Calculated properties

compound; symmetry; method; magnetisation [T]
Rb₃NaCr₂Cl₉; P3̄m1, trigonal; r2SCAN+U+rVV10; 0.22